With Eliashberg theory (on r²SCAN's linear response, with PBEsol's spin-orbit correction), we obtain for ZrW2 [Fd-3m] a γ (r2SCAN, with SOC correction if any) of 3.62 mJ/(mol K²), a r2SCAN superconducting critical temperature from the anisotropic Eliashberg equations with any spin–orbit coupling (SOC) correction applied of 0.0 K, a total EPC strength of 0.21, an isotropic Migdal–Eliashberg critical temperature of 0.0 K, a product λ⟨ω²⟩ of EPC constant and mean square phonon frequency in r2SCAN, with any SOC correction of 79 meV² and a logarithmic average phonon frequency ω_log in r2SCAN, including any spin-orbit correction of 17.9 meV. Experimentally, ZrW2 (Fd-3m) has a superconducting temperature of 2.16 K.